WC run on RbS2Y (space group P6_3/mmc, No. 194) (remark: without LO-TO splitting) finished: highest optical phonon frequency at Γ = 309 cm⁻¹
HSEsol run on CaReF6 (space group R-3), +2% biaxial strain in the (11-20) plane (remark: without LO-TO splitting) finished: highest optical phonon frequency at Γ = 678 cm⁻¹